Simulation summary

crystal & system & theory & remark & shortest bond length Hf-O [Å] & longest bond length Hf-O [Å] & shortest bond length Hf-F (to the adsorbate) [Å] & longest bond length Hf-F (to the adsorbate) [Å] \\
\hline
HfO2(001) (monoclinic, hydroxylated, bridging OH at 7.6 nm⁻²) & surface Hf atom (bonded to 6 O, and to 2 F of the adsorbate; 1.3 Å below the adsorbate-free surface's top heavy atom) beside reacted XeF2 (split into Xe (with no bond to the surface) and 2 × F (on Hf)), 0.95 nm⁻² coverage & r2SCAN+rVV10 & other products may be lower & 2.04 & 2.38 & 2.02 & 2.16 \\